## 3C-SiC (space group F-43m), interstitial Li, charge +1
DFT-r2SCAN results
lithium–carbon distance for the 4 closest carbon neighbors: 1.89 Å
k_stretch(Li–C) for the 4 nearest C atoms: 5.1 eV/Å²
lithium–silicon distance for the 6 closest silicon neighbors: 2.26 Å
k_stretch(Li–Si) for the 6 nearest Si atoms: 4.9 eV/Å²

## diamond (C), point defect Liᵢ, in the q = +1 charge state
DFT-HSE06 results
remark: from a small supercell, whose images affect the defect strongly
lithium–carbon distance for the 4 closest carbon neighbors: 1.62 Å
k_stretch(Li–C) for the 4 nearest C atoms: 16.8 eV/Å²
5th to 10th shortest Li–C interatomic distance: 1.82 Å
k_stretch(Li–C) for the 5th–10th nearest C: 7.0 eV/Å²